Crystal; Case; Theory; Remark; Result
solution-phase (water) cleavage of the Si–C bond in the SiC or SiCO model cluster SiF3–CH2SiH3 by two HF; 3 additional explicit water molecules, 1 M preassociated etchant, associative pathway; ωB97M-V/SMD//B3LYP-D4; this method missed its lab check; "electronic energy of the reactant complex relative to the separated reactants -24.0 kJ/mol; electronic energy of the first transition state relative to the separated reactants (Si-F forms and H transfer) -15.1 kJ/mol; electronic energy of the intermediate relative to the separated reactants (adduct) -36.1 kJ/mol; electronic energy of the second transition state relative to the separated reactants (Si-F forms, Si-C breaks and H transfer) 77.7 kJ/mol; electronic energy of the product complex relative to the separated reactants -144.7 kJ/mol"
aqueous cleavage of the Si-O bond of Si-OH at a bridgehead of the cage Si(OSiH2O)3SiH (a cluster model of SiO2) by OH⁻; extra explicit waters: 3, etchant: 1 M, mechanism: associative; ωB97M-V/SMD//B3LYP-D4; this method missed its lab check; "electronic energy of the reactant complex relative to the separated reactants -97.8 kJ/mol; electronic energy of the first transition state relative to the separated reactants (Si-O forms and H transfer) -32.0 kJ/mol; electronic energy of the intermediate relative to the separated reactants (adduct) -89.1 kJ/mol; electronic energy of the second transition state relative to the separated reactants (Si-O breaks) -25.9 kJ/mol; electronic energy of the product complex relative to the separated reactants -98.2 kJ/mol"
hydrolytic Si–O scission aided by NH3(aq) in the Si(OSiH3)(CH3)2-OSiH3 cluster representing a low-k SiCOH dielectric; extra explicit waters: 3, etchant: 1 M, mechanism: associative; ωB97M-V/SMD//B3LYP-D4; this method missed its lab check; "electronic energy of the reactant complex relative to the separated reactants -31.3 kJ/mol; electronic energy of the first transition state relative to the separated reactants (Si-O forms and H transfer) 16.6 kJ/mol; electronic energy of the intermediate relative to the separated reactants (adduct) -4.1 kJ/mol; electronic energy of the second transition state relative to the separated reactants (Si-O breaks) 9.1 kJ/mol; electronic energy of the product complex relative to the separated reactants -37.7 kJ/mol"
wet-etch step in which aqueous HF2⁻ breaks the Ge-O bond of the SiGe oxide model Ge(OH)3-OSiH3; extra explicit waters: 4, etchant: 1 M, mechanism: associative; ωB97M-V/SMD//B3LYP-D4; this method missed its lab check; "electronic energy of the reactant complex relative to the separated reactants -64.6 kJ/mol; electronic energy of the first transition state relative to the separated reactants (Ge-F forms) -40.0 kJ/mol; electronic energy of the intermediate relative to the separated reactants (adduct) -68.3 kJ/mol; electronic energy of the second transition state relative to the separated reactants (Ge-O breaks and H transfer) -34.1 kJ/mol; electronic energy of the product complex relative to the separated reactants -85.1 kJ/mol"
breaking of the Ga-N bond in a cluster model of GaN, Ga(NH2)2(NH3)-NHGa(NH2)2(NH3), on reaction with HF2⁻ in the aqueous phase; extra explicit waters: 3, etchant: 1 M, path: new group binds to the metal first; ωB97M-V/SMD//B3LYP-D4; "this method missed its lab check; includes the metal's uptake of water; the metal may hold too few waters; forms with a further bridge, which can be much lower, were left out"; "electronic energy of the reactant complex relative to the separated reactants -223.4 kJ/mol; electronic energy of the first transition state relative to the separated reactants (Ga-F forms) -183.3 kJ/mol; electronic energy of the intermediate relative to the separated reactants (with the bond whole and a new group other than water on the metal) -199.3 kJ/mol; electronic energy of the second transition state relative to the separated reactants (Ga-N breaks) -161.7 kJ/mol; electronic energy of the product complex relative to the separated reactants -203.8 kJ/mol"